Computed values

[DFT-r2SCAN] osmium monosilicide (OsSi) in Pm-3m, isolated [111] nanowire with a diameter of 0.94 nm, made, 28 atoms per repeat, as Os14Si14 (remark: this method missed its lab check on elements' work functions): WF = 4.92 eV
[DFT-PBEsol] nickel (Ni) in Fm-3m, kink in a close-packed, triangular-microfaceted step of type B bounding the (111) terrace, unreconstructed, from the vicinal (13 15 7) surface with kinks 8.6 Å apart and terraces 7.1 Å wide, mean over the Ni atoms with 11 neighbours within 2.94 Å: displacement Δz from the ideal bulk site along the outward normal of the vicinal surface = 0.04 Å, mean bond-length relaxation (d − d_bulk)/d_bulk = -0.2 %, centre of gravity of the occupied d states referenced to the Fermi energy = -2.03 eV, site-resolved magnetic moment = 0.63 μB
[RPBE on r²SCAN geometries] Si(100)-(2×1), with one Cl on each dimer atom, after 3.4 exchanges per nm² of Cl for F, one impact of a neutral 25 eV Ar atom, incident along the normal, on a line that passes 1.55 Å from F 1.5 Å above the top and 1.89 Å from Si at the top, slab at 0 K, at the moment of the greatest force on the projectile (remark: not checked against measurements; one trajectory, not a mean): potential energy with respect to the substrate at rest and the projectile at infinite separation = 13.45 eV
[r²SCAN on r²SCAN+rVV10 geometries] clean m-ZrO2(-111), Si atom (bonded to 2 H and I, and to O of the surface) of intact adsorbed SiH2I2, coverage 0.75 per nm² (remark: partly dissociated, with a bond stretched by over 18%; at best metastable, as a reacted form is lower): Q_Bader of Si (ground state) = 2.62 e, final-state partial charge on Si from Bader analysis, including the charge of the core hole = 1.82 e, gain in QTAIM electron population of the adsorbate due to the core hole (exaggerates the charge transfer) = 0.32
[LAK on r²SCAN geometries] BAs (F-43m) at a substitutional Sn doping level of 5.7×10²⁰ cm⁻³ (B-site dopant fraction x = 1.56%), periodic array of neutral dopants, at the undoped r2SCAN lattice, no spin-orbit coupling (remark: not checked against measurements): VBM shift upon doping, with host-core alignment = 0.002 eV, Bloch spectral weight of the VB edge = 98 %, Sn-projected weight of the valence-band edge = 1.7 %, CBM energy of the doped crystal relative to the pristine CBM, after alignment at the host cores = -0.064 eV, retained spectral weight at the conduction band minimum (CBM) = 98 %, Sn character at the bottom of the conduction band = 3.1 %
[r²SCAN+rVV10] free-standing monolayer h-BN with a single B vacancy whose 3 rim atoms are replaced by O, in a periodic sheet of 71 atoms: net spin magnetic moment μ_s = 0.00 μB, radius of the widest straight channel through the sheet (to the nuclei) = 1.54 Å, out-of-plane buckling = 0.01 Å, largest displacement of an atom as the defect relaxes = 0.10 Å
[LC-ωPBE-D3(BJ)/SMD//B3LYP-D4 with no outer waters] the aqueous equilibrium [Co(H2O)6]³⁺ + C6H4N3⁻ ⇌ [Co(C6H5N3)(OH)(H2O)4]²⁺ + H2O, ligand, in any protonation state: benzotriazole (remark: the same calculation in ωB97M-V/SMD missed its lab check; the method's mean absolute error on like measurements is 10.4 log units): decadic logarithm of the complexation constant at 25 °C = 24.4
[PBEsol on HSE06 geometries] ferroelectric orthorhombic hafnium dioxide, O(i)-O(i), charge +1, spin 1/2, about C1 symmetry, nucleus: Hf with 8 O at 1.99 to 2.28 Å, 2.97 Å from the atom with the most spin (remark: this charge is never the stable one; the electron may be partly the host's own; the isotropic part lacks core polarization): ¹⁷⁷Hf Fermi contact hyperfine interaction = 11.3 MHz, ¹⁷⁷Hf dipolar HFC A_dip (A∥ = A_iso + 2A_dip) = 1.78 MHz
[DD-PBE0 on HSE06 geometries] rutile tin(IV) oxide, Ta(Sn)-Zn(Sn), charge +1, spin 1, about C1 symmetry, nucleus: Sn with 6 O at 2.02 to 2.19 Å, 4.93 Å from the atom with the most spin (remark: the isotropic part lacks core polarization): Fermi contact term of the ¹¹⁹Sn hyperfine interaction = 69.4 MHz, anisotropic part (A∥ − a)/2 of the ¹¹⁹Sn hyperfine interaction = 3.03 MHz
[PBEsol on r²SCAN+rVV10 geometries] a free-standing (111) film of 6 cation layers cut from polar orthorhombic (Pca21) HfO2, polar axis c, with 1 × (OH⁻ added on the positive face and H⁺ added on the negative face), doped with 1 Al for Hf and 1 interstitial H per 45 Å² cell, dopants in the outermost cation layer at the polarization's negative face (remark: not checked against measurements; includes a lasting rearrangement of the host; sensitive to the arrangement of H): vacuum-level offset of the doped film minus that of the undoped film (positively polarized surface relative to negatively polarized surface) = -0.74 eV
[r²SCAN+rVV10] bare GaSb(110) slab, etch step *SbH + HBr(g) → Br (on 1 Ga) + *SbH-H (HBr splitting its H-Br bond; once the site has reacted with 1 HBr), 1.58 nm² cell: outward dipole moment of the cell at the TS relative to the unreacted surface = -0.09 e Å, out-of-plane dipole change per cell with the reaction products still adsorbed (relative to the surface before reaction, positive outwards) = -0.15 e Å
[r²SCAN ΔSCF on r²SCAN+rVV10 geometries] OSiMe3- and OH-terminated amorphous SiO2 (2.1 and 2.1 per nm², respectively), surface Si atom (bonded to O and 2 C, and to O of the adsorbate; 1.7 Å below the adsorbate-free surface's top heavy atom) beside reacted butanal (turned into C5H11O (with CH3 from the slab, on Si)), coverage 0.69 per nm² (remark: its lab check passed, but had no case like this; one small patch, and a learned potential made the glass; the surface is metastable, as it has a lower form; other products may be lower): Si 2p3/2 BE (vs. E_vac of the adsorbate-free surface, one-point calibration to experiment) = 106.19 eV, Si 2p3/2 core-level shift with respect to the substrate line = -2.19 eV, Si 2p3/2 CLS in the initial-state approximation, relative to the substrate peak = -1.93 eV, core-hole screening contribution to the Si 2p3/2 BE shift relative to the substrate signal = -0.26 eV
[optB88-vdW on rev-vdW-DF2 geometries] bare (110) surface of NiAl, ordered monolayer of the phosphonic acid C18H39O3P (R-PO(OH)2 → RPO3* + H2, R = octadecyl), 3.46 molecules per nm², 2 per cell (remark: this kind of calculation missed its lab check; such changes were mostly too negative; noisy by about 0.05 eV; the molecules pull a cation off the surface, and may etch it): overlayer-induced change in work function ΔW = -1.69 eV
[r²SCAN ΔSCF on r²SCAN+rVV10 geometries] hydroxyl-terminated wurtzite ZnO(0001) with bridging OH at a surface density of 5.6 nm⁻², surface Zn atom (bonded to 4 O; 1.3 Å below the adsorbate-free surface's top heavy atom; one of 3 alike) beside intact adsorbed Si2H6, coverage 0.92 per nm² (remark: its lab check passed, but had no case like this; the slab has an unscreened polarization field; at best metastable, as a reacted form is lower; a bond of the surface opens): core-hole screening contribution to the Zn 2p3/2 BE shift relative to the substrate signal = 0.23 eV
[DD-PBE0 on HSE06 geometries] HfSiO4 in I41/amd, P on Si's site next to a vacancy of O, charge 0, spin 1/2, about Cs symmetry, nucleus: Hf with 7 O at 2.11 to 2.26 Å, with the most spin (remark: this charge is never the stable one): integrated spin magnetization in the atom's Voronoi volume = 0.358 electrons
[DFT-HSE06] regular Si-Si bond with added N near the interface of Si4O5N2 on Si(001), 0.1 Å into the amorphous Si4O5N2 from interface 2 (remark: one site in one model; the defect moves or rebonds away from this site; this method missed its lab check): thermodynamic transition level ε(+1/0) relative to the Si valence band maximum = 0.24 eV, thermodynamic transition level ε(0/-1) relative to the Si valence band maximum = 0.64 eV
[r²SCAN on r²SCAN+rVV10 geometries] clean (111) surface of palladium, surface Pd atom (bonded to H and 9 Pd; level with the adsorbate-free surface's top heavy atom; one of 3 alike) beside the adsorbed product of the step N2H4 → NHNH2* + H* (N2H4 dissociates at a bond to H), coverage 0.95 per nm² (remark: the product may have lower forms): Q_Bader of Pd (ground state) = 0.01 e, final-state partial charge on Pd from Bader analysis, including the charge of the core hole = 0.20 e
[PBEsol ΔSCF on r²SCAN+rVV10 geometries] clean β-Si3N4(10-10) slab, O atom (bonded to 2 O) of intact adsorbed O3, coverage 0.76 per nm² (remark: not checked against measurements; a bond of the surface opens; less sure, as electrons probably drifted into a level that the hole pulls down): oxygen 1s core-level binding-energy shift relative to O bonded to 2 O in gaseous O3 = -6.82 eV
[r²SCAN on r²SCAN+rVV10 geometries] clean (110) surface of InP, O atom (in O3Ru; bonded to Ru, and to P of the surface) of reacted RuO4 (split into O3Ru (on In and P) and O (on In and P)), coverage 0.68 per nm² (remark: other products may be lower): Q_Bader of O (ground state) = -1.28 e, final-state partial charge on O from Bader analysis, including the charge of the core hole = -0.79 e, gain in QTAIM electron population of the adsorbate due to the core hole (exaggerates the charge transfer) = 0.48
[RPBE at r²SCAN's lattice] zinc-blende ZnSe in F-43m, N(Se)-Vac(Zn), charge -2, C3v symmetry, local vibrational mode: the highest of 2, 2-fold degenerate: harmonic mode frequency ω (64-site supercell, Brillouin zone sampled at one point) = 559 1/cm
[DFT-HSE06] wurtzite gallium mononitride in P6_3mc, As(N)-Mg(Ga), charge 0, spin 1/2, about C3v symmetry, nucleus: Ga with 4 N at 1.94 to 1.95 Å, 4.64 Å from the atom with the most spin, mean of 6 alike (remark: the isotropic part lacks core polarization): ⁶⁹Ga isotropic hyperfine coupling = -4.44 MHz, anisotropic part (A∥ − a_iso)/2 of the ⁶⁹Ga hyperfine interaction = 0.81 MHz
[G₀W₀@r²SCAN + r²SCAN relaxation energies] trigonal yttrium oxide fluoride, Pd(Y) (remark: less sure for a partly filled d or f shell; the host's gap may be too narrow; not converged with the cell's size; not checked against measurements): trap level E_t − E_v (2-/-) = 4.44 eV, trap level E_t − E_v (3-/2-) = 5.56 eV
[DFT-PBEsol] rutile germanium oxide, S(i) migration, path: the lowest for long-range travel along one line, charge +2 (remark: a rival form or path lies close; not checked against measurements): ΔV_m (> 0 if the migration barrier rises under compression) = 1.5 Å^3, dE_m/dε for in-plane biaxial strain, (001) plane (ε > 0 in tension) = -194 meV/%, (∂E_m/∂ε)_min over orientations, uniaxial stress along [100], tension positive = -68 meV/%, max. dE_m/dε over orientations (uniaxial stress ∥ [100], tensile ε > 0) = -28 meV/%
[PBE0-D3(BJ)/SMD//B3LYP-D4] Si–O bond cleavage in SiF3-OSi(OH)2F (a cluster model of SiO2) by HF together with H3O⁺ in aqueous solution, 3 further explicit waters, etchant at 1 mol/L, its parts already together, associative path (remark: this method missed its lab check): ΔG(isolated reactants → Si–O cleavage TS4) at 25 °C = 41.5 kJ mol⁻¹, Gibbs free energy change from the separated reactants to the product complex at 25 °C = 31.3 kJ mol⁻¹
[PBEsol + harmonic transition-state theory on rescaled r²SCAN geometries and vibrations] iridium(IV) oxide (IrO2) in P4_2/mnm, Ar(i) migration, in the fastest direction, along [001], under 1 bar of Ar, as if the solution stayed dilute and no compound formed (remark: not checked against measurements; the small cell strains the saddle, raising its energy): log10 permeability in atoms/(m·s) at 100 °C = -105.8, log10 permeability in atoms/(m·s) at 400 °C = -52.0, log10 permeability in atoms/(m·s) at 800 °C = -27.1
[RPBE on r²SCAN geometries] added Pd atom in a-Ti38B25N37, relaxed from the largest voids, mean over sites (remark: not checked against measurements; a learned potential made the glass): dissolution energy relative to bulk Pd = 0.82 eV
[PBEsol on HSE06 geometries] hafnium zirconate (HfZrO4) in Pc, Al(Hf)-F(O), polar orthorhombic phase, Hf and Zr in alternate (001) planes, charge -1, spin 1/2, on the O site with 2 Hf and 1 Zr at a mean 2.11 Å, about C1 symmetry, nucleus: O with 2 Hf at 2.03 to 2.16 Å and 1 Zr at 2.12 Å, 3.51 Å from the atom with the most spin: isotropic hyperfine interaction with the oxygen-17 nucleus = -17.7 MHz, anisotropic ¹⁷O hyperfine coupling constant b (A∥ = a + 2b) = -2.68 MHz, ¹⁷O C_Q = 1.40 MHz, integrated spin magnetization in the atom's Voronoi volume = 0.048 electrons
[RPBE on r²SCAN geometries] Si atom occupying an Ti site in amorphous Ti47N33O20, mean over sites (remark: not checked against measurements; a learned potential made the glass; only 1 site gave a value; sites were chosen for an easy hop of the host's atom): binding energy to a neighboring Ti vacancy (positive = attractive) = 0.51 eV, excess activation energy of vacancy-mediated hopping over Ti's own (hop barrier difference less vacancy binding) = -0.88 eV
[r²SCAN+rVV10] hydroxylated (111) facet of bixbyite-structured Y2O3 with 3.1 bridged OH groups/nm², band of the bend of OH bonded to three Y (the lower in wavenumber of 2 such; one mode per cell) at the reacting site before the step O-H* + SiMe3(NMe2) → O-SiMe3* + HNMe2, 1.9 nm² cell (remark: not checked against measurements): integrated IR absorption intensity per cell, polarised along the surface normal = 1.7 km/mol
[r²SCAN+rVV10] bare In0.5Ga0.5As(110) slab, etch step CH2F2(g) → CH2F (on 1 As) + F (on 1 Ga) (CH2F2 breaking its C-F bond), 1.46 nm² cell (remark: the alloy is an ordered stand-in): scissile F–C bond length in the transition structure = 1.89 Å, lower bound on the magnitude of the TS imaginary frequency = 434 1/cm
[RPBE//r²SCAN+rVV10] β-ZrF4 (100) facet, ligand transfer F* + Ga(CH3)3 → CH3* + GaF(CH3)2, which hands CH3 to a top Zr atom (originally bonded to 6 F), 1.54 nm² cell (remark: r2SCAN+rVV10 missed its lab check on barriers; a higher saddle may lie on the way; a lower path may exist; a more strongly bound state lies off this path): overall barrier including desorption (largest rise from any state to a later one) = 1.15 eV
[rev-vdW-DF2] clean (110) surface of molybdenum, band of the antisymmetric C-H stretch of CH3 bonded to Al and Mo (one mode per cell) at the reacting site after the step AlHMe2 → AlMe2* + H*, 1.1 nm² cell (remark: not checked against measurements; the product may have lower forms): integrated IR absorption intensity per cell, polarised along the surface normal = 0.0 km/mol